Computed values

ZnC (P6_3/mmc), Ni_{Zn}, Ni doping level: 25%
functional: TASK
near-Fermi-level density of states (DOS, window half-width ≈ 0.4 eV): 0.278 states/eV per atom

Hf2NiAsP (P6_3/mmc), Pt_{Ni}, on 1 of 6 sublattice sites
functional: optB88-vdW
near-Fermi-level density of states (DOS, window half-width ≈ 0.4 eV): 0.255 states/eV per atom

ordered Hf0.5Zr0.5WC2 (C2/m), Zr_{W}^{0}, cell size N_atoms = 32
functional: r²SCAN
near-Fermi-level density of states (DOS, window half-width ≈ 0.4 eV): 0.283 states/eV per atom

Sc4Pt3Ag (R-3m), W_{Sc} (8-fold site), on 1 of 16 sublattice sites
functional: HSE06
near-Fermi-level density of states (DOS, window half-width ≈ 0.4 eV): 0.514 states/eV per atom

ordered CaGa0.5Al0.5 (Cmcm), In_{Ga}, on 1 of 8 sublattice sites
functional: BEEF-vdW
near-Fermi-level density of states (DOS, window half-width ≈ 0.4 eV): 0.627 states/eV per atom

Nb2Rh3Ni3 (Pmmm), Ni_{Rh}^{0} (site 1 of 3), cell size N_atoms = 32
functional: r2SCAN+rVV10
near-Fermi-level density of states (DOS, window half-width ≈ 0.4 eV): 0.532 states/eV per atom

Ti3Co5B2 (P4/mbm), Co_{B}^{0}, cell size N_atoms = 40
functional: PBEsol
near-Fermi-level density of states (DOS, window half-width ≈ 0.4 eV): 0.607 states/eV per atom

Hf3Ge (P1), Hf_{i}^{0}, cell size N_atoms = 32
functional: r2SCAN+SOC
near-Fermi-level density of states (DOS, window half-width ≈ 0.4 eV): 0.688 states/eV per atom

CuAu-type NiPt, Cd_{Pt}, Cd doping level: 25%
functional: LDA
remark: doubtful
near-Fermi-level density of states (DOS, window half-width ≈ 0.4 eV): 1.365 states/eV per atom
degree of spin polarisation around E_F: -16.65 %
total magnetic moment per cell: 1.548 Bohr magnetons
maximum local spin moment: 0.305 Bohr magnetons

Ca2Ni2Zn (Immm), V_{Ni}^{0}, cell size N_atoms = 40
functional: HISS
near-Fermi-level density of states (DOS, window half-width ≈ 0.4 eV): 0.355 states/eV per atom

Ag9ZnAl2 (P4/mmm), Pt_{Ag} (site 3 of 4), on 1 of 18 sublattice sites
functional: PBEsol
near-Fermi-level density of states (DOS, window half-width ≈ 0.4 eV): 0.308 states/eV per atom

K4PtP2 (R-3m), Pt_{P}^{0}, cell size N_atoms = 28
functional: vdW-DF-cx
near-Fermi-level density of states (DOS, window half-width ≈ 0.4 eV): 0.709 states/eV per atom

ZrNb2P (Cmcm), neutral Zr-on-Nb antisite, 24-atom cell
functional: HSEsol
near-Fermi-level density of states (DOS, window half-width ≈ 0.4 eV): 0.395 states/eV per atom

Mg4AuCu (I422), Ag_{Cu}, on 1 of 4 sublattice sites
functional: LDA
near-Fermi-level density of states (DOS, window half-width ≈ 0.4 eV): 0.360 states/eV per atom

Mg3Y3Cu2Zn (P31m), Pd substituting for Cu, 1 in 6
functional: vdW-DF3-opt1
near-Fermi-level density of states (DOS, window half-width ≈ 0.4 eV): 0.767 states/eV per atom

ordered NbNiGe0.5Si0.5 (P4mm), Ta_{Nb} (next to 4 Ge, 4 Nb, 4 Ni and 1 Si), on 1 of 8 sublattice sites
functional: WC
near-Fermi-level density of states (DOS, window half-width ≈ 0.4 eV): 0.701 states/eV per atom